DFT results

- NiSBr, two-dimensional crystal: HSE06 (remark: doubtful: this k-mesh is coarse for a metal) work function 5.5 eV
- carbon (C), two-dimensional crystal, biaxial strain ε_∥ = +0.8%: SCAN (remark: doubtful) work function 4.3 eV
- Cr3CoS4Br4, two-dimensional crystal, uniaxial strain of +1.2% parallel to the shortest primitive vector: PBE work function 5.8 eV
- AgGaSSe, two-dimensional crystal, same cell size and shape as InGaSSe: BLYP (remark: doubtful) work function 4.8 eV
- VS2, sheet, +3% uniaxial strain in its plane, at right angles to a shortest lattice vector, other dimensions held: PBEsol work function 5.5 eV
- TiMoS4, two-dimensional crystal: LDA work function 6.3 eV
- NbWS3Se, two-dimensional crystal: PBE (remark: doubtful) work function 5.9 eV
- NbSSe, two-dimensional crystal: MS2 (remark: doubtful) work function 5.0 eV